{"compound": "ordered Ga0.25Al0.75", "space_group": "P21/m", "system": "(100) surface, 6.6 Å thick layer", "method": "GGA-PBEsol", "D(E) averaged from about 0.2 eV below to about 0.2 eV above EF [states/eV per atom]": 0.413}
{"compound": "face-centered cubic Rh", "system": "(111) surface, 8.7 Å thick layer", "method": "GGA-PBEsol", "D(E) averaged from about 0.2 eV below to about 0.2 eV above EF [states/eV per atom]": 1.583}